Q: What does transition-state theory on optB88-vdW//r2SCAN+rVV10 give for the reaction [C8H17S]* + HfCp(NMe2)3 → NMe2* + [C8H17S]Hf(C5H5)(NMe2)2 (HfCp(NMe2)3 = (cyclopentadienyl)tris(dimethylamido)hafnium) at a full inhibitor layer of 1-octanethiol (bound by OctSH → C8H17S* + ½ H2; 6.1 per nm²), less one molecule per cell, on bare W(110) (1.48 nm² cell, gas at 10 Pa) (remark: not checked against measurements; an inhibitor lifts off the surface, over an unknown barrier; from a constrained structure, not a true saddle; with estimated vibrations)?
A: The base-10 logarithm of the unimolecular rate constant from the adsorbed state in s⁻¹ at 250 °C is -55.0.

Task: estimate the rev-vdW-DF2//r2SCAN+rVV10 result for the reaction [C6H6N]* + HfCp(OMe)3 → OMe* + [C6H6N]Hf(C5H5)(OMe)2 (HfCp(OMe)3 = (cyclopentadienyl)trimethoxohafnium) at a full inhibitor layer of aniline (bound by aniline + OH* → C6H6N* + H2O; 4.2 per nm²), less one molecule per cell, on a-HfO₂ (6.7 OH/nm²) (in-plane cell area 1.19 nm²) (remark: not checked against measurements; one patch of a glass that a learned potential made).
Answer: reaction energy from the separated reactants to the separated products 0.22 eV

Task: estimate the HSE06-D3(BJ)//r2SCAN+rVV10 result for the reaction Mo(PhEt)2 → Mo(PhEt)* + PhEt (Mo(PhEt)2 = bis(ethylbenzene)molybdenum) on amorphous SiO₂ with 4.1 Si-CH₃ groups/nm² (in-plane cell area 1.45 nm²) (remark: not checked against measurements; may include the release of crowding strain; one patch of a glass that a learned potential made; the slab may have a lower form).
Answer: reaction energy from the separated reactants to the separated products 2.16 eV

Q: What does rev-vdW-DF2//r2SCAN+rVV10 give for H2 adsorbed on TiN(111), with a full layer of O in the places of the next N, and H on one O in three, carrying the product of O-H* + MoCp2H2 → O-MoH(C5H5)2* + H2 (in-plane cell area 0.93 nm²) (remark: not checked against measurements; the precursor's own reaction is doubtful; the reference surface relaxed to a lower form)?
A: The non-dissociative adsorption energy (negative if bound) is -0.11 eV.

Q: What does rev-vdW-DF2//r2SCAN+rVV10 give for the reaction O-H* + Hf(NMe2)4 → O-Hf(NMe2)3* + HNMe2 (Hf(NMe2)4 = tetrakis(dimethylamido)hafnium) at a full inhibitor layer of bis(dimethylamino)dimethylsilane (bound by SiMe2(NMe2)2 + H* → SiC4H12N* + C2H7N; 2.8 per nm²), less one molecule per cell, on wurtzite CoO(0001) with 5.7 bridging OH per nm² (a model of cobalt's native oxide) (1.40 nm² cell) (remark: not checked against measurements; from a constrained structure, not a true saddle; this method nearly closes the oxide's gap)?
A: The transition-state energy relative to the separated reactants is -0.08 eV and the Ea from the adsorbed state is 0.63 eV.

Q: What does transition-state theory on r2SCAN+rVV10 give for the reaction [C6H5FN]* + Ru(tmm)(CO)3 → [C6H5FN]Ru(tmm)(CO)2* + CO (Ru(tmm)(CO)3 = tricarbonyl(trimethylenemethane)ruthenium) at a full inhibitor layer of FC6H4NH2 (bound by FC6H4NH2 → C6H5NF* + ½ H2; 2.5 per nm²) on clean Ru(0001) (10 Pa gas pressure, 1.57 nm² cell) (remark: not checked against measurements; an unconfirmed saddle; with estimated vibrations)?
A: The log10(A / s⁻¹) for the reaction from the adsorbed state at 250 °C is 12.5 and the base-10 logarithm of the unimolecular rate constant from the adsorbed state in s⁻¹ at 250 °C is -2.1.

Task: estimate the rev-vdW-DF2//r2SCAN+rVV10 result for the reaction TiBr4 → TiBr3* + Br* at a full inhibitor layer of butanethiol (bound by BuSH → C4H9S* + ½ H2; 6.1 per nm²) on clean Cu(111) (in-plane cell area 1.48 nm²) (remark: not checked against measurements; an inhibitor lifts off the surface, over an unknown barrier; includes a rearrangement of the surface; the inhibitors move aside, over an unknown barrier; the top may be a constrained point on the way into the layer).
Answer: transition-state energy relative to the separated reactants 1.89 eV and ΔE‡ shift of the TS level by the inhibitor (inhibited − uninhibited, best site on each) 3.07 eV

Q: What does transition-state theory on optB88-vdW//r2SCAN+rVV10 give for the reaction O-H* + MoO2Cl2 → O-MoO2Cl* + HCl at a full inhibitor layer of 3-hexyne (bound by hexyne + H* → C6H11*; 2.7 per nm²), less one molecule per cell, on OH-terminated a-WO₃ (4.1 OH/nm²) as a model for tungsten native oxide (10 Pa gas pressure, 1.46 nm² cell) (remark: not checked against measurements; one patch of a glass that a learned potential made; the top may be a constrained point on the way into the layer; with estimated vibrations)?
A: The log10 of the net rate per site in s⁻¹ at 250 °C, ignoring competing reactions is 1.4, the log10 of the net rate per site in s⁻¹ at 400 °C, ignoring competing reactions is 1.0 and the log10 of the net rate per site in s⁻¹ at 550 °C, ignoring competing reactions is 0.7.

Task: estimate the transition-state theory on rev-vdW-DF2//r2SCAN+rVV10 result for MoO2Cl2 adsorbed on a full inhibitor layer of octylphosphonic acid (bound by OctPO3H2 → OctPO3H2*; 4.5 per nm²), less one molecule per cell, on a-Al₂O₃ (7.2 OH/nm²) (in-plane cell area 1.11 nm²) (remark: not checked against measurements; one patch of a glass that a learned potential made; the reference layer relaxed to a lower form; the slab has a lower form; with estimated vibrations).
Answer: molecular desorption activation energy from the local Arrhenius slope at 400 °C 0.57 eV, log10(k_des/s⁻¹) for molecular desorption at 250 °C 11.7 and log10(k_des/s⁻¹) for molecular desorption at 400 °C 13.0

Q: What does transition-state theory on rev-vdW-DF2//r2SCAN+rVV10 give for the reaction N-H* + Ru(EtCp)2 → N-Ru(EtCp)* + EtCpH (Ru(EtCp)2 = bis(ethylcyclopentadienyl)ruthenium) on amorphous Si3N4 with 4.3 F and 4.3 NH per nm² (1.16 nm² cell, gas at 10 Pa) (remark: not checked against measurements; its edge-sharing tetrahedra may be unusually reactive; one patch of a glass that a learned potential made; the slab has a lower form)?
A: The Ea for desorption of the gaseous product (Arrhenius, 250 °C) is 1.58 eV and the log10 of the first-order rate constant for desorption of the gaseous product in s⁻¹ at 250 °C is 4.4.

Task: estimate the transition-state theory on optB88-vdW//r2SCAN+rVV10 result for the reaction O-H* + Mo(PhEt)2 → O-Mo(PhEt)(PhEt·H)* (Mo(PhEt)2 = bis(ethylbenzene)molybdenum) on (0001) face of 4H-SiC with a single OH on every outermost silicon (10 Pa gas pressure, 0.98 nm² cell) (remark: r2SCAN+rVV10 missed its lab check on sticking probabilities; a lower path may exist; an electron probably moves on adsorption; crowded by its periodic images; on the hexagonally stacked one of this polytype's two terraces; the path runs on past a lower product; the product can fall back, so it assumes a further step that takes 1 s; with estimated vibrations).
Answer: log10 of the net rate per site in s⁻¹ at 150 °C, ignoring competing reactions -25.9, log10 of the net rate per site in s⁻¹ at 250 °C, ignoring competing reactions -23.6, log10 of the net rate per site in s⁻¹ at 350 °C, ignoring competing reactions -22.1 and log10 of the net rate per site in s⁻¹ at 450 °C, ignoring competing reactions -20.9

Q: What does transition-state theory on optB88-vdW//r2SCAN+rVV10 give for the reaction O-H* + Ru(EtCp)2 → O-Ru(EtCp)* + EtCpH (Ru(EtCp)2 = bis(ethylcyclopentadienyl)ruthenium) on native-oxide model for ruthenium consisting of a disordered RuO₂ layer on Ru(0001) with 3.8 OH per square nanometre (10 Pa gas pressure, 1.57 nm² cell) (remark: r2SCAN+rVV10 missed its lab check on sticking probabilities; a by-product's leaving isn't counted; a lower path may exist; an upper limit; its electronic state is in doubt; one patch of a glass that a learned potential made; the product can fall back, so it assumes a further step that takes 1 s; with estimated vibrations)?
A: The log10 of the net rate per site in s⁻¹ at 150 °C, ignoring competing reactions is -7.1, the log10 of the net rate per site in s⁻¹ at 250 °C, ignoring competing reactions is -5.0, the log10 of the net rate per site in s⁻¹ at 350 °C, ignoring competing reactions is -3.9 and the log10 of the net rate per site in s⁻¹ at 450 °C, ignoring competing reactions is -3.2.